Computed values

With r²SCAN+U, we obtain for Ca<sub>3</sub>YTi<sub>4</sub>O<sub>12</sub> (Pm, #6) a single-axis rms displacement u<sub>rms</sub> (Ca, 0 K) of 0.048 Å, a single-axis rms displacement u<sub>rms</sub> (Y, 0 K) of 0.037 Å, a single-axis rms displacement u<sub>rms</sub> (Ti, 0 K) of 0.038 Å and a single-axis rms displacement u<sub>rms</sub> (O, 0 K) of 0.056 Å.
With r²SCAN+U, we obtain for AgCoRhF<sub>6</sub> (P312, #149) a single-axis rms displacement u<sub>rms</sub> (Ag, 0 K) of 0.045 Å, a single-axis rms displacement u<sub>rms</sub> (Co, 0 K) of 0.046 Å, a single-axis rms displacement u<sub>rms</sub> (Rh, 0 K) of 0.037 Å and a single-axis rms displacement u<sub>rms</sub> (F, 0 K) of 0.066 Å.